DFT results

| Formula | Space group | Functional | Theoretical maximum bandgap in the neighbourhood of the Fermi energy [eV] | Theoretical HOMO-LUMO energy gap ΔEHL [eV] |
|---|---|---|---|---|
| In2Ga2Al3N7 | Cm, No. 8 | M05 | 3.483 | 3.483 |